* amorphous Si$_{40}$O$_{70}$ cell representing SiOₓ at x = 1.75, reaction Si-Si + HBr → Si-Br + H-Si of one molecule with one Si-Si bond, product, at a typical 2.38 Å Si–Si bond, attacked Si bonded to 3 O and 1 Si, leaving Si to 3 O and 1 Si at 107°, 108° and 118° to the bond: r²SCAN+rVV10 (remark: the glass is a bond-switching model) distance from the attacked Si to the leaving Si 3.38 Å, distance from the attacked Si to the molecule's Br 2.22 Å, distance from the molecule's Br to the transferred H 2.80 Å, distance from the leaving Si to the transferred H 1.45 Å
* amorphous Si$_{44}$O$_{66}$ cell representing SiOₓ at x = 1.5, reaction Si-Si + HCl → Si-Cl + H-Si of one molecule with one Si-Si bond, at one 2.3 Å bond picked for a low transition state, with the attacked Si bonded to 2 O and 2 Si, and the leaving Si to 3 O and 1 Si at angles of 107°, 108° and 116° to the bond, with the molecule beside it, before it reacts: r²SCAN+rVV10 (remark: the glass is a bond-switching model) distance from the attacked Si to the leaving Si 2.30 Å, distance from the attacked Si to the molecule's Cl 3.51 Å, distance from the molecule's Cl to the transferred H 1.30 Å, distance from the leaving Si to the transferred H 3.98 Å